Computed values

## CsAlBr4 (space group Pnma), (100) surface, ending in Br over Cs, from the bulk band edges
DFT-HSE06 results
ionization energy: 7.19 eV